First-principles data

According to DFT-r2SCAN, Sc2O2S (P-3m1) has an O NQCC (absolute value) of 1.18 MHz, a highest nuclear quadrupole resonance frequency of oxygen of 0.354 MHz, an electric field gradient V$_{zz}$ at S of 2.28 ×10²¹ V/m², a η$_{Q}$(S) of 0.00, a S NQCC (absolute value) of 3.82 MHz and a highest nuclear quadrupole resonance frequency of sulfur of 1.91 MHz.